CdGa4Sb4Se (R3m), Ga vacancy, Wyckoff site 3a, x = 0, y = 0, z = 0.4
functional: r2SCAN+rVV10 with HSE06 band edges
remark: further charges may be stable
E(2-/3-) - E_VBM: 0.77 eV
E_CBM - E(2-/3-): 0.03 eV

BaSbO(BO3) (Pnma), interstitial H
functional: r2SCAN with HSE06 band edges
E(+/-) - E_VBM: 3.21 eV
E_CBM - E(+/-): 1.63 eV

LaHPo (P-6m2), interstitial Li
functional: r2SCAN with HSE06 band edges
E(+/0) - E_VBM: 2.22 eV
donor ionization energy (+/0): 0.02 eV

anatase TiO2 (I41/amd), Bi on Ti's site
functional: HSE06
E(+/-) - E_VBM: 2.52 eV
E_CBM - E(+/-): 1.15 eV